* wurtzite aluminium nitride, Sc at the Al position paired with an Al vacancy, charge -2, spin 1/2, about C1 symmetry, nucleus: Al with 4 N at 1.87 to 1.90 Å, 1.87 Å from the atom with the most spin, the lower in isotropic coupling's size of 2 such: DD-PBE0 on HSE06 geometries (remark: the isotropic part lacks core polarization) isotropic ²⁷Al hyperfine coupling a -29.1 MHz, axial ²⁷Al hyperfine coupling b (A∥ = a + 2b) 1.10 MHz
* initially bare Al(111), then modified (added Cl: 14.5 per nm²), recoil ejection of AlCl from the surface, kick along the outward normal to the group fragment of 1 Al and 1 Cl as a whole with ligands that it shared with its neighbours, which has 8 Al-Al and 1 Cl-Al bonds to the surface and whose Al lies 5.68 Å below the highest atom, 0.83 nm² cell at 0 K, one trajectory after a recoil of 11.31 eV, the departing fragment being the kicked atoms with any ligands that hung on them, less any that have broken away: r2SCAN molecular dynamics force pulling the departing fragment back (at 8.97 fs) 2.07 eV/Å, force pulling the departing fragment back (at 18.46 fs) 4.05 eV/Å, force pulling the departing fragment back (at 28.52 fs) 6.09 eV/Å, force pulling the departing fragment back (at 41.18 fs) 5.38 eV/Å, force pulling the departing fragment back (at 59.81 fs) 1.73 eV/Å, force pulling the departing fragment back (at 83.73 fs) 1.35 eV/Å
* a-InZnO (In:Zn = 5:1), Zn atom (bonded to 4 O; 3.72 Å from the defect) at an O vacancy holding one H (charge +1; as H on metal; the missing O was bonded to 4 In; nearest metals In at 2.0 Å, In at 2.3 Å, In at 2.5 Å, In at 2.9 Å and Zn at 3.4 Å): LAK on r2SCAN geometries (remark: such values missed their lab check; a learned potential made the glass) quadrupole coupling C_Q of ⁶⁷Zn -22.6 MHz
* Si-O bond-breaking step in the etching of borosilicate glass by aqueous H$_3$PO$_4$ + H$_3$O⁺ (cluster model Si(OH)$_3$-OB(OH)$_2$), 3 additional explicit water molecules, 1 M preassociated etchant, associative pathway: B3LYP-D4/C-PCM (remark: this method missed its lab check) Gibbs energy rise at 25 °C (between the two points that set ωB97M-V's barrier) 57.0 kJ/mol
* bare silver (111) substrate, band of the symmetric C-H stretch of CH3 bonded to Si (3 modes per cell) at the reacting site after the step SiMe3(NMe2) → SiMe3* + NMe2*, A$_{cell}$ = 1.2 nm²: DFT-PBEsol (remark: not checked against measurements; the product may have lower forms) infrared intensity (per cell, field normal to the surface) 11 km/mol
* Si dangling bond (backed by two C and one N) with P substituted for the Si, near the interface of nitrided SiO$_2$ on 4H-SiC(11-20), Δz = 0.7 Å into 4H-SiC from interface 1: DFT-HSE06 (remark: one site in one model; not checked against measurements) passivation reaction energy (negative if exothermic) exchanging atoms with black P and Si (Fermi level at mid-gap of 4H-SiC) -0.05 eV
* surface reaction SiH$_3$Cl* → SiH$_3$* + Cl* on the (110) face of CsCl-type RuSi with mixed Ru–Si termination and 3.1 preadsorbed PF$_3$ per nm², lateral cell area: 0.97 nm²: optB88-vdW//rev-vdW-DF2 (remark: the same calculation in rev-vdW-DF2 missed its lab check on clean surfaces' barriers; it may split as it lands; the barrier may be too high, as the path starts above the reactants' lowest state) activation barrier from the adsorbed reactant 0.66 eV
* TaC (tantalum(IV) carbide) (Fm-3m, no. 225), free-standing (100) slab, 1.12 nm thick,, 5-layer slab at 300 K, current in the [011] direction: DFT-r2SCAN (remark: not checked against measurements) ballistic conductance per width 14.9 G₀/nm, ballistic conductance per cross-sectional area 1.04 ×10¹⁵ S/m², ratio to the bulk's ballistic conductance per area 0.965, ratio to the bulk's conductivity (at the same constant relaxation time) 0.841
* bimolecular gas-phase exchange Ta(CH3)3Cl2 + AlCl3 → Ta(CH3)2Cl3 + Al(CH3)Cl2: ωB97M-V//ωB97X-D3(BJ) (remark: not checked against measurements) reaction enthalpy at 298 K -15.9 kJ/mol, Gibbs energy of reaction at 100 °C and 1 bar -22.4 kJ/mol, Gibbs energy of reaction at 200 °C and 1 bar -24.2 kJ/mol, Gibbs energy of reaction at 300 °C and 1 bar -26.0 kJ/mol, Gibbs energy of reaction at 400 °C and 1 bar -27.9 kJ/mol
* NiGe (nickel monogermanide) (Pnma, no. 62), MnP-type phase, lattice parameters b < a < c, shear deformation in the (010)[100] system with relaxation of the other stresses: DFT-PBEsol (remark: the same calculation in r2SCAN missed its lab check) ideal shear strength (first peak of the true stress) 13.8 GPa
* reaction HfCp(NH)Cl* → HfCp(NH)* + Cl* on Hf/N-terminated HfN(100): harmonic transition-state theory on optB88-vdW//rev-vdW-DF2 (remark: the same calculation in rev-vdW-DF2 missed its lab check on barriers) log10 of the forward rate constant in s⁻¹ (200 °C) 5.4, log10 of the forward rate constant in s⁻¹ (300 °C) 6.7, log10 of the forward rate constant in s⁻¹ (400 °C) 7.6, log10 of the backward rate constant in s⁻¹ (300 °C, per site at unit coverages) 7.8
* (CH3)2NNH2* → CH3N(CH2)NH2* + H* step on an Ru(0001) slab with 3.1 Me-amd per nm² already adsorbed, 1.59 nm² cell, Me-amd: N,N'-dimethylacetamidinate: r2SCAN+rVV10//rev-vdW-DF2 (remark: the same calculation in rev-vdW-DF2 missed its lab check on clean surfaces' barriers; the clean surface's cell may differ in width) energy of the transition state less that on the clean surface, both relative to the gas 1.46 eV